Simulation summary

According to PBEsol+SOC, WRu3Co2 (P-6m2) has an average DOS within approximately ±0.2 eV of the Fermi level of 1.104 states/eV per atom, a maximum local spin moment of 1.153 Bohr magnetons and a maximum absolute m_orb over all atomic sites of 0.070 Bohr magnetons.
According to r2SCAN meta-GGA, Al3PAs2 (P3m1) (-1% uniaxial deformation along [1-100]) has a volume per atom of 21.9 A^3/atom.
According to r2SCAN meta-GGA, TiRh5 (Cmmm) has a formation energy of -0.44 eV/atom.
At the vdW-DF3-opt2 level, MgRu2B2 (P4/mbm) shows a theoretical electronic band gap of 0.00 eV.
According to r2SCAN meta-GGA, L12 NbRh3 (under biaxial strain of +3% in the (110) plane) has a volumetric mass density of 11.05 g cm⁻³, a mean nearest-neighbour distance of 2.690 angstrom, a shortest Rh–X distance (X in the first shell) of 2.690 angstrom, a distance from Rh to its farthest first-shell neighbor of 2.816 angstrom and a strain along the (110) plane normal of -1.602 %.
According to HSE06 hybrid DFT, Cd4ZnSTe4 (R3m) has a volume per atom of 32.0 A^3/atom.
According to DFT (PBEsol), Hf3NbRh2 (P4/mmm) has a volumetric mass density of 13.11 g cm⁻³, a mean nearest-neighbour distance of 2.819 angstrom, a unit-cell edge length a of 3.273 angstrom, a c lattice constant of 9.866 angstrom and a mean distance between the niobium site and the 14 closest atoms of 3.076 angstrom.
At the r2SCAN meta-GGA level, KRb3BrCl3F4 (Amm2) shows a formation energy of -2.01 eV/atom.